First-principles data

Cu3AuIn8 (Pm-3m) by PET-OMAD-S (machine-learned potential) -> shear modulus (Hill average) 23.81 GPa, Young's modulus (Hill average) 63.77 GPa, highest zone-centre vibration of the computed cell 170.8 cm⁻¹, energy of mixing from AuIn2 and CuIn2 in the Fm-3m structure 4.788 meV/atom, Poisson's ratio (Hill average) 0.339, longitudinal speed of sound in a polycrystal 3.379 km/s
ErSeF (P4/nmm, No. 129) by SevenNet-0 (machine-learned potential) -> shear modulus (Hill average) 36.23 GPa, Young's modulus (Hill average) 95.40 GPa, elastic constant C11 137.5 GPa, elastic constant C12 72.46 GPa, elastic constant C13 60.90 GPa, elastic constant C33 120.9 GPa
K2Li2SeTe (P4mm, No. 99) by PET-MAD-S 1.6 (machine-learned potential) -> shear modulus (Hill average) 14.68 GPa, Young's modulus (Hill average) 36.38 GPa, elastic constant C11 49.39 GPa, elastic constant C12 6.42 GPa, elastic constant C13 15.89 GPa, elastic constant C33 34.73 GPa
ZrSi2C3 (Pmm2, No. 25) by GGA-PBEsol -> shear modulus (Hill average) 60.32 GPa, Young's modulus (Hill average) 163.1 GPa, Poisson's ratio (Hill average) 0.352, longitudinal speed of sound in a polycrystal 7.943 km/s, transverse speed of sound in a polycrystal 3.797 km/s, elastic Debye temperature 553.2 K
KRb2TlCl6 (R-3) by WC -> shear modulus (Hill average) 3.98 GPa, Young's modulus (Hill average) 11.13 GPa, transverse speed of sound in a polycrystal 1.100 km/s, elastic Debye temperature 117.2 K
MgCuAl (Imma, No. 74) by PET-OMAD-S (machine-learned potential) -> shear modulus (Hill average) 46.66 GPa, Young's modulus (Hill average) 117.9 GPa, Poisson's ratio (Hill average) 0.263, longitudinal speed of sound in a polycrystal 5.944 km/s, transverse speed of sound in a polycrystal 3.369 km/s, elastic Debye temperature 447.7 K
NiAg3In2 (P2/m, No. 10) by SevenNet-l3i5 (machine-learned potential) -> shear modulus (Hill average) 15.16 GPa, Young's modulus (Hill average) 43.11 GPa, Poisson's ratio (Hill average) 0.422, longitudinal speed of sound in a polycrystal 3.478 km/s, transverse speed of sound in a polycrystal 1.277 km/s, elastic Debye temperature 164.0 K
Cd5BeS4Se2 (Pmm2, No. 25) by SevenNet-0 (machine-learned potential) -> shear modulus (Hill average) 15.52 GPa, Young's modulus (Hill average) 42.34 GPa, Poisson's ratio (Hill average) 0.364, longitudinal speed of sound in a polycrystal 3.913 km/s, transverse speed of sound in a polycrystal 1.811 km/s, elastic Debye temperature 207.5 K
NbPt3 (P63/mmc, No. 194) by PET-OMat-S (machine-learned potential) -> shear modulus (Hill average) 93.43 GPa, Young's modulus (Hill average) 247.8 GPa, elastic constant C11 385.0 GPa, elastic constant C12 172.9 GPa, elastic constant C13 160.2 GPa, elastic constant C33 378.7 GPa
BaV2As2O11 (R-3m) by GGA-PBEsol -> shear modulus (Hill average) 48.39 GPa, Young's modulus (Hill average) 121.8 GPa, elastic constant C11 202.0 GPa, elastic constant C12 96.83 GPa, elastic constant C13 36.88 GPa
PbSnSSe (P2/m) by GGA-PBEsol -> shear modulus (Hill average) 32.09 GPa, Young's modulus (Hill average) 81.11 GPa, Poisson's ratio (Hill average) 0.264, longitudinal speed of sound in a polycrystal 3.785 km/s, transverse speed of sound in a polycrystal 2.144 km/s, elastic Debye temperature 239.7 K
Y2Si3Al3 (Pmmm, No. 47) by HSE -> shear modulus (Hill average) 43.77 GPa, Young's modulus (Hill average) 111.5 GPa, Poisson's ratio (Hill average) 0.274, longitudinal speed of sound in a polycrystal 6.019 km/s, transverse speed of sound in a polycrystal 3.359 km/s, elastic Debye temperature 422.1 K
MnSiO3 (R-3, No. 148) by GGA-PBEsol -> shear modulus (Hill average) 54.94 GPa, Young's modulus (Hill average) 150.7 GPa, largest spin moment on one atom 4.093 μB, Poisson's ratio (Hill average) 0.372
KClF2 (C2/m, No. 12) by r²SCAN -> shear modulus (Hill average) 5.23 GPa, Young's modulus (Hill average) 14.08 GPa, Poisson's ratio (Hill average) 0.347, longitudinal speed of sound in a polycrystal 3.179 km/s, transverse speed of sound in a polycrystal 1.539 km/s
AuBiW2O8 (P-1, No. 2) by PET-MAD-S 1.6+D3(BJ) (machine-learned potential) -> shear modulus (Hill average) 38.93 GPa, Young's modulus (Hill average) 102.5 GPa, Poisson's ratio (Hill average) 0.317, longitudinal speed of sound in a polycrystal 3.994 km/s, transverse speed of sound in a polycrystal 2.068 km/s, elastic Debye temperature 288.0 K
Ba2InAlO5 (Imma, No. 74) by r²SCAN -> shear modulus (Hill average) 60.01 GPa, Young's modulus (Hill average) 153.2 GPa, highest zone-centre vibration of the computed cell 817.7 cm⁻¹, Poisson's ratio (Hill average) 0.276, longitudinal speed of sound in a polycrystal 5.697 km/s, transverse speed of sound in a polycrystal 3.167 km/s
Pt5Mg (P4/mmm, No. 123) by MACE-MPA-0 (machine-learned potential) -> shear modulus (Hill average) 66.46 GPa, Young's modulus (Hill average) 180.2 GPa, elastic constant C11 332.7 GPa, elastic constant C12 113.7 GPa, elastic constant C13 178.3 GPa, elastic constant C33 264.0 GPa
InGaP2O8 (C2, No. 5) by GGA-PBEsol -> shear modulus (Hill average) 15.98 GPa, Young's modulus (Hill average) 34.64 GPa, Poisson's ratio (Hill average) 0.084, longitudinal speed of sound in a polycrystal 3.190 km/s, transverse speed of sound in a polycrystal 2.150 km/s
La3LuSe4F4 (Imm2, No. 44) by PET-MAD-S 1.6 (machine-learned potential) -> shear modulus (Hill average) 15.76 GPa, Young's modulus (Hill average) 42.24 GPa, highest zone-centre vibration of the computed cell 423.0 cm⁻¹, energy of mixing from LuSeF and LaSeF in the Cmcm structure 25.79 meV/atom, Poisson's ratio (Hill average) 0.340, longitudinal speed of sound in a polycrystal 3.464 km/s
BaSrCoNiO6 (F-43m, No. 216) by PET-OMat-S (machine-learned potential) -> shear modulus (Hill average) 52.16 GPa, Young's modulus (Hill average) 137.4 GPa, elastic constant C11 173.8 GPa, elastic constant C12 100.7 GPa, elastic constant C44 66.23 GPa, Poisson's ratio (Hill average) 0.317
Ca2Pt3Cu (R-3m, No. 166) by PET-OMAD-S (machine-learned potential) -> shear modulus (Hill average) 55.18 GPa, Young's modulus (Hill average) 143.8 GPa, elastic constant C11 225.2 GPa, elastic constant C12 89.79 GPa, elastic constant C13 68.48 GPa, elastic constant C33 197.0 GPa
Mo3Ni2 (C2/m) by PET-OMat-S (machine-learned potential) -> shear modulus (Hill average) 88.30 GPa, Young's modulus (Hill average) 234.9 GPa, Poisson's ratio (Hill average) 0.330, longitudinal speed of sound in a polycrystal 5.959 km/s, transverse speed of sound in a polycrystal 2.999 km/s, elastic Debye temperature 418.4 K
SbAlSe3 (R3m) by MACE-MPA-0+D3(BJ) (machine-learned potential) -> shear modulus (Hill average) 14.48 GPa, Young's modulus (Hill average) 37.56 GPa, elastic constant C11 72.39 GPa, elastic constant C12 38.78 GPa, elastic constant C13 13.59 GPa, elastic constant C33 33.78 GPa
ordered Pd4Te0.5S0.5 (P-4, No. 81) by PET-MAD-S 1.6 (machine-learned potential) -> shear modulus (Hill average) 36.48 GPa, Young's modulus (Hill average) 100.6 GPa, highest zone-centre vibration of the computed cell 261.8 cm⁻¹, energy of mixing from Pd4S and Pd4Te in the P-421c structure 2.879 meV/atom, Poisson's ratio (Hill average) 0.378, longitudinal speed of sound in a polycrystal 4.226 km/s
Sr2YFeO6 (Fm-3m, No. 225) by GGA-PBEsol (remark: not the ground state) -> shear modulus (Hill average) 62.27 GPa, Young's modulus (Hill average) 164.6 GPa, elastic constant C11 288.8 GPa, elastic constant C12 85.97 GPa, elastic constant C44 44.44 GPa, largest spin moment on one atom 2.266 μB
ordered GaP0.2As0.8 (Imm2, No. 44) by PET-MAD-S 1.6 (machine-learned potential) -> shear modulus (Hill average) 41.93 GPa, Young's modulus (Hill average) 103.6 GPa, Poisson's ratio (Hill average) 0.235, Vickers hardness (empirical estimate) 6.331 GPa, longitudinal speed of sound in a polycrystal 4.890 km/s, transverse speed of sound in a polycrystal 2.878 km/s
Pb6S3Se2Te (C2/m, No. 12) by GGA-PBEsol -> shear modulus (Hill average) 30.12 GPa, Young's modulus (Hill average) 76.29 GPa, Poisson's ratio (Hill average) 0.266, longitudinal speed of sound in a polycrystal 3.420 km/s, transverse speed of sound in a polycrystal 1.930 km/s
RuPd2NiGe2 (P-4m2, No. 115) by SevenNet-l3i5 (machine-learned potential) -> shear modulus (Hill average) 30.14 GPa, Young's modulus (Hill average) 85.02 GPa, elastic constant C11 170.1 GPa, elastic constant C12 139.3 GPa, elastic constant C13 147.9 GPa, elastic constant C33 253.6 GPa
CdHg4S4Se (R3m, No. 160) by PET-MAD-S 1.6 (machine-learned potential) -> shear modulus (Hill average) 13.01 GPa, Young's modulus (Hill average) 36.05 GPa, elastic constant C11 71.90 GPa, elastic constant C12 47.20 GPa, elastic constant C13 38.76 GPa, elastic constant C33 81.15 GPa
SrAl2SiSn (P3m1, No. 156) by PET-OMAD-S (machine-learned potential) -> shear modulus (Hill average) 15.00 GPa, Young's modulus (Hill average) 40.72 GPa, elastic constant C11 80.47 GPa, elastic constant C12 36.06 GPa, elastic constant C13 32.38 GPa, elastic constant C33 66.76 GPa
Cu2CdSnSe3S (Cm, No. 8) by MACE-MPA-0 (machine-learned potential) -> shear modulus (Hill average) 18.32 GPa, Young's modulus (Hill average) 49.22 GPa, highest zone-centre vibration of the computed cell 283.0 cm⁻¹, energy of mixing from Cu2CdSnSe4 and Cu2CdSnS4 in the I-42m structure -0.184 meV/atom, Poisson's ratio (Hill average) 0.343, longitudinal speed of sound in a polycrystal 3.794 km/s
ordered AlAs0.6Sb0.4 (R3m, No. 160) by PET-MAD-S 1.6+D3(BJ) (machine-learned potential) -> shear modulus (Hill average) 33.88 GPa, Young's modulus (Hill average) 85.90 GPa, elastic constant C11 110.4 GPa, elastic constant C12 38.86 GPa, elastic constant C13 32.51 GPa, elastic constant C33 126.5 GPa